Task: estimate the PBE+D3(BJ) result for an atomically thin sheet of S1 Se1 W1 [P-3m1] (2-layer stack).
Answer: conduction band minimum below the vacuum level 3.40 eV

Q: What does PBE give for the (010) facet of ordered Hf0.5Ti0.5S2 [Pc] (12.4 Å thin film)?
A: The conduction band minimum below the vacuum level is 5.19 eV.

Task: estimate the r2SCAN result for the (110) surface of chalcopyrite MgSiP2 [I-42d] (8.1 Å film).
Answer: conduction band minimum below the vacuum level 4.23 eV

Task: estimate the HSE06@PBE result for an atomically thin sheet of hexagonal gallium(II) sulfide (2-layer stack).
Answer: conduction band minimum below the vacuum level 3.63 eV

Q: What does LAK give for the (11-20) surface of CaGaGeH [P3m1] (6.2 Å film)?
A: The conduction band minimum below the vacuum level is 3.73 eV.

Task: estimate the PBE result for the (100) surface of Li2BaSi [Pmmn] (9.3 Å film).
Answer: conduction band minimum below the vacuum level 2.59 eV

Task: estimate the HSE06@PBE result for the (0001) facet of β-silicon nitride [P6_3/m] (4.4 Å thin film).
Answer: conduction band minimum below the vacuum level 4.15 eV
Measurements on Si3N4 (amorphous) find an electron affinity of 2.1 eV.

Q: What does PBE give for the (11-20) surface of ferroelectric LiNbO3 [R3c] (10.4 Å film)?
A: The conduction band minimum below the vacuum level is 3.51 eV.
Experiment gives LiNbO3 (R3c) an electron affinity of 1.5 eV.

Task: estimate the rev-vdW-DF2 result for a sheet of ReAg2Cl6 [R-3] (2 layers).
Answer: conduction band minimum below the vacuum level 5.68 eV

Q: What does PBE give for an atomically thin sheet of As1 Ge5 P5 Si1 (remark: doubtful)?
A: The conduction band minimum below the vacuum level is 4.17 eV.

Q: What does MS2 give for the (001) facet of Al2 Ga2 Ge1 O8 [C2/m] (22.9 Å thin film)?
A: The conduction band minimum below the vacuum level is 5.12 eV.

Task: estimate the HSE06@PBE result for the (110) facet of ordered PbS0.5Se0.5 [P4/mmm] (9.0 Å thin film).
Answer: conduction band minimum below the vacuum level 3.53 eV

Task: estimate the r2SCAN result for the (11-20) surface of B2NP [R3m] (7.2 Å film).
Answer: conduction band minimum below the vacuum level 4.67 eV

Q: What does r2SCAN give for a sheet of PbBrI [R3m] (3 layers) (remark: doubtful)?
A: The conduction band minimum below the vacuum level is 4.33 eV.

Q: What does r2SCAN give for an atomically thin sheet of Ga3 Se2 Te1?
A: The conduction band minimum below the vacuum level is 3.69 eV.

Q: What does PBE give for the (010) facet of ordered BiSbSe1.5Te1.5 [Cm] (8.4 Å thin film)?
A: The conduction band minimum below the vacuum level is 4.03 eV.